Formula	Symmetry	Functional	Remark	E_mix (ref. La3NbO7 and Y3NbO7, both Cmcm) [meV/atom]
La2YNbO7	Ama2, #40	SevenNet-0 (machine-learned potential)	doubtful: the cell and its end members may not have kept one structure	-10.86
LaY2NbO7	Cmcm, #63	PBEsol	doubtful: it includes the strain energy of another functional's geometry	-30.23